compound & functional & remark & defect segregation energy with respect to bulk Al₃Sc (negative = bound) [eV] \\
\hline
diffusion of the pair of substitutional Ge and a vacancy on Al sites along the Σ5 (310)[001] symmetric tilt grain boundary in L12 Al3Sc & GGA-PBEsol & not checked against measurements & -1.55 \\